First-principles data

Calculations on cadmium monoxide(0001) [#194] (7.1 Å film) with r2SCAN+rVV10 yield an E$_{vac}$ − E$_{VBM}$ of 5.49 eV.
With rVV10, we obtain for neutral Ga on the In site in a sheet of InGa$_{3}$Se$_{3}$S (32-atom cell) an E$_{vac}$ − E$_{VBM}$ of 5.93 eV.
With HSE, we obtain for the (100) surface of GaAl4P2As3 [I-4m2] (4.0 Å film) an E$_{vac}$ − E$_{VBM}$ of 6.11 eV.
Calculations on an isolated sheet of PtSSe [#12] (2 layers) with rVV10 yield an E$_{vac}$ − E$_{VBM}$ of 5.50 eV.
Calculations on the (100) surface of Y2VAsO8 [I-4m2] (3.5 Å film) with EV93 yield an E$_{vac}$ − E$_{VBM}$ of 6.60 eV.
With HSEsol, we obtain for the (100) surface of BaSrCdAs2 [Cmc21] (9.0 Å film) an E$_{vac}$ − E$_{VBM}$ of 3.93 eV.
Calculations on the (110) surface of MgGeN2 [I-42d] (8.3 Å film) with rMS-RPBEl yield an E$_{vac}$ − E$_{VBM}$ of 5.16 eV.
Calculations on MgHg$_{2}$Se$_{3}$(100) [#44] (8.6 Å film) with HSE yield an E$_{vac}$ − E$_{VBM}$ of 6.19 eV.
With HSE, we obtain for the (100) surface of SrSeO4 [Cmcm] (11.2 Å film) an E$_{vac}$ − E$_{VBM}$ of 8.69 eV.
Calculations on lanthanum sulfofluoride(11$\bar{2}$0) [#187] (4.1 Å film) with LDA yield an E$_{vac}$ − E$_{VBM}$ of 6.97 eV.
With HSE12, we obtain for TlHfS$_{2}$F(010) [#11] (5.5 Å film) an E$_{vac}$ − E$_{VBM}$ of 6.07 eV.
Calculations on a Bi dopant on a S site (next to 1 Sb) in a sheet of SbS$_{2}$ (1 in 20) with HSE (remark: doubtful: the cells may differ in a second way, such as a distortion that only some of them made, so their differences needn't come from the stated change) yield an E$_{vac}$ − E$_{VBM}$ of 5.15 eV.